| Formula | Space group | System | Method | Remark | Result | experiment |
|---|---|---|---|---|---|---|
| Zr3AgZn2 | P4mm, no. 99 | - | HSE06 | - | calculated E_gap 0.00 eV | - |
| WPtCuZn | F-43m, no. 216 | - | rSCAN | - | density of states within about 0.2 eV of the Fermi energy 0.775 states/eV per atom; ⟨vF⟩ 3.285 10⁵ m/s | - |
| Pd3RuSi8 | Pm-3m, no. 221 | - | r²SCAN | without LO-TO splitting | maximum zone-center phonon frequency (no LO-TO splitting) 384 cm-1 | - |
| HfZr3Se6Te2 | P3m1, no. 156 | - | rVV10 | - | elastic modulus C33 43.79 GPa; elastic modulus C44 11.32 GPa; Poisson's ratio (Hill) 0.242 | - |
| Nb2V2GeSi | P4mm, no. 99 | - | HSE06 | - | lowest optical-branch frequency at the BZ center (negative for an imaginary mode) 127.5 cm-1 | - |
| TiRu2CN2 | P-3m1 | - | PBEsol | - | density of states within about 0.2 eV of the Fermi energy 0.661 states/eV per atom; Hill-averaged shear modulus GH 96.90 GPa; Young's modulus (Voigt–Reuss–Hill average) 262.1 GPa; elastic modulus C11 436.0 GPa; elastic modulus C12 289.5 GPa; elastic modulus C13 227.5 GPa | - |
| HfAu3S4 | P-43m, no. 215 | - | r²SCAN | - | enthalpy of formation -0.47 eV per atom | - |
| VFe2Ga | Fm-3m, no. 225 | - | PBEsol | - | a-axis lattice constant 5.645 Å; mass per unit volume 8.582 g/cc; average nearest-neighbor distance 2.444 Å | a = 5.782 Å (L2_1) |
| Al4Se3SCl4 | P3m1, no. 156 | - | PET-OMAD-S+D3(BJ) (machine-learned potential) | - | Hill-averaged shear modulus GH 14.31 GPa; Young's modulus (Voigt–Reuss–Hill average) 36.50 GPa; elastic modulus C11 76.09 GPa; elastic modulus C12 22.61 GPa; elastic modulus C13 7.48 GPa; elastic modulus C33 37.00 GPa | - |
| Y2ScInN4 | P4/mmm, no. 123 | (001) biaxial strain, ε = -1.5% | optB86b-vdW | - | V/N 13.1 Å³ per atom | - |
| Al2AsPSe6Te2 | P1, no. 1 | in the Ga2AsPSe6Te2 lattice | PBEsol | - | average nearest-neighbor distance 2.376 Å; average nearest-neighbor distance at the 4-coordinate Al site 2.476 Å | - |
| Cs2AuAs | Cmcm, no. 63 | (001) biaxial strain, ε = -1.5% | r²SCAN | - | strain energy Es 1.993 meV/atom; half-trace of the in-plane stress tensor (compression negative) -0.590 GPa | - |
| HfPt2Si2 | I4/mmm | - | MACE-MPA-0 (machine-learned potential) | - | V/N 15.6 Å³ per atom | - |
| Ga4NP2Sb | P3m1, no. 156 | uniaxial [1-100] strain of +2% | HISS | - | V/N 19.6 Å³ per atom | - |
| zinc-blende gallium(III) antimonide | - | - | AFQMC | - | cohesive energy 3.119 eV per atom | cohesive energy = 2.96 eV per atom (heats of formation) |
| Mn3Si | Fm-3m | -1.2% uniaxial strain along [001] | r²SCAN | - | net spin moment 0.75 Bohr magnetons per atom | - |